{"formula": "CuIn2PSe2", "sg": "I-4m2", "case": "(100) surface, 6.2 Å film", "xc": "r²SCAN", "work function [eV]": 4.5}
{"formula": "ScInZnSe3", "sg": "Cmcm", "xc": "MVS", "theoretical widest gap near the Fermi level [eV]": 1.288, "theoretical gap between filled and empty levels [eV]": 1.288}
{"formula": "Sc4O", "sg": "Cmce", "case": "(110) surface, 5.6 Å film", "xc": "r²SCAN", "density of states within about 0.2 eV of the Fermi level [states/eV per atom]": 1.573}
{"formula": "orthorhombic Zn2CdTe3", "sg": "Cmc21", "case": "(100)-oriented surface, 6.6 Å film", "xc": "HSE", "theoretical band gap [eV]": 3.0}